Simulation summary

DFT-PBE run on Li4CoO4 [Cmcm], compare: mixture finished: V_atom (PBE) = 9.96 A^3/atom, GGA-PBE formation energy E_form = -1.583 eV/atom, largest local magnetic moment in PBE = 2.83 Bohr magnetons